Calculated properties

RuPd (P4/nmm, no. 129) / r2SCAN / average Ru Bader charge: 0.14 e / average Pd Bader charge: -0.14 e
Sc₆CuZn₅ (Cmmm, no. 65) / r2SCAN / average Sc Bader charge: 1.46 e / average Cu Bader charge: -1.60 e / average Zn Bader charge: -1.43 e
Hf₃Zn₄Al₂ (C2/m, no. 12) / r2SCAN / average Hf Bader charge: 1.22 e / average Zn Bader charge: -1.08 e / average Al Bader charge: 0.32 e
NaNp2F9 (Pnma) / r²SCAN+U / average Na Bader charge: 0.93 e / average Np Bader charge: 2.89 e / average F Bader charge: -0.75 e
Co₂PdSe₄ (C2/m, no. 12) / r2SCAN / average Co Bader charge: 0.57 e / average Pd Bader charge: 0.25 e / average Se Bader charge: -0.35 e
WO(P₂O₇) (Pnma, no. 62) / r²SCAN+rVV10 / average W Bader charge: 3.20 e / average P Bader charge: 3.91 e / average O Bader charge: -1.38 e
Rb2TlAs (P21/m) / r²SCAN+rVV10 / average Rb Bader charge: 0.72 e / average Tl Bader charge: -0.18 e / average As Bader charge: -1.25 e
La₂MgRuC (P4/mmm, no. 123) / r2SCAN / average La Bader charge: 1.22 e / average Mg Bader charge: -0.17 e / average Ru Bader charge: -0.86 e / average C Bader charge: -1.41 e
MnFeSi (P3m1, no. 156) / r2SCAN / average Mn Bader charge: 0.24 e / average Fe Bader charge: -0.36 e / average Si Bader charge: 0.13 e
La4ZnSe2S (P2/m) / r²SCAN+rVV10 / average La Bader charge: 1.50 e / average Zn Bader charge: -1.56 e / average Se Bader charge: -1.45 e / average S Bader charge: -1.54 e
Mg₂Ni₃Sn₂ (R3m, no. 160) / r2SCAN / average Mg Bader charge: 1.59 e / average Ni Bader charge: -0.86 e / average Sn Bader charge: -0.30 e
Hf₃Ni₂Pd₂As₄ (Pm, no. 6) / r2SCAN / average Hf Bader charge: 1.70 e / average Ni Bader charge: -0.18 e / average Pd Bader charge: -0.47 e / average As Bader charge: -0.95 e
Th₆IrCl₁₅ (Im-3m, no. 229) / r²SCAN+rVV10 / average Th Bader charge: 2.27 e / average Ir Bader charge: -2.96 e / average Cl Bader charge: -0.71 e
Ba₃Al₅ (P6₃/mmc, no. 194) / r2SCAN / average Ba Bader charge: 1.07 e / average Al Bader charge: -0.64 e
Li₄ScNp₃S₈ (R-3m, no. 166) / r2SCAN / average Li Bader charge: 0.91 e / average Sc Bader charge: 1.87 e / average Np Bader charge: 1.85 e / average S Bader charge: -1.38 e
Sc₆Pd₂In (Immm, no. 71) / r2SCAN / average Sc Bader charge: 1.19 e / average Pd Bader charge: -2.37 e / average In Bader charge: -2.37 e
YFeIrGe₂ (I-4m2, no. 119) / r2SCAN / average Y Bader charge: 1.73 e / average Fe Bader charge: 0.29 e / average Ir Bader charge: -1.21 e / average Ge Bader charge: -0.41 e
LaGaSe2 (Pm) / r²SCAN+rVV10 / average La Bader charge: 1.73 e / average Ga Bader charge: 0.42 e / average Se Bader charge: -1.08 e
LaFe₅P₃ (Cmcm, no. 63) / r2SCAN / average La Bader charge: 1.55 e / average Fe Bader charge: 0.38 e / average P Bader charge: -1.15 e
PrNiGe₂ (Cmcm, no. 63) / r2SCAN / average Pr Bader charge: 1.53 e / average Ni Bader charge: -0.48 e / average Ge Bader charge: -0.52 e
Au3Sn2Si (C2/c) / r2SCAN / average Au Bader charge: -0.77 e / average Sn Bader charge: 0.70 e / average Si Bader charge: 0.90 e
C8H8N6O3 (P-1) / r²SCAN+rVV10 / average C Bader charge: 0.69 e / average H Bader charge: 0.24 e / average O Bader charge: -0.59 e / average N Bader charge: -0.95 e
Hf₃Cu₄Si₂ (P-62m, no. 189) / r2SCAN / average Hf Bader charge: 1.55 e / average Cu Bader charge: -0.53 e / average Si Bader charge: -1.26 e
TbNiGa2 (Cmcm) / r2SCAN / average Tb Bader charge: 1.50 e / average Ni Bader charge: -0.83 e / average Ga Bader charge: -0.33 e
ScZn₂In (Amm2, no. 38) / r2SCAN / average Sc Bader charge: 1.43 e / average Zn Bader charge: -0.42 e / average In Bader charge: -0.59 e
Cu3VO6 (Cmc21) / r2SCAN / average Cu Bader charge: 1.28 e / average V Bader charge: 2.25 e / average O Bader charge: -1.02 e
ScMoGa (Imma, no. 74) / r2SCAN / average Sc Bader charge: 1.48 e / average Mo Bader charge: -0.67 e / average Ga Bader charge: -0.81 e
VNi2Pt2 (C2/c) / r2SCAN / average V Bader charge: 1.33 e / average Ni Bader charge: 0.05 e / average Pt Bader charge: -0.72 e
Rh₂ZnGe (Fm-3m, no. 225) / r2SCAN / average Rh Bader charge: -0.49 e / average Zn Bader charge: 0.55 e / average Ge Bader charge: 0.43 e
thallium(I) metavanadate (Pbcm, no. 57) / r2SCAN / average Tl Bader charge: 0.85 e / average V Bader charge: 2.24 e / average O Bader charge: -1.03 e
BaMg9Ga2 (I41/amd) / r2SCAN / average Ba Bader charge: 1.07 e / average Mg Bader charge: 0.76 e / average Ga Bader charge: -3.84 e
MgNb2Rh2 (P4/mbm) / r2SCAN / average Mg Bader charge: 1.47 e / average Nb Bader charge: 0.94 e / average Rh Bader charge: -1.64 e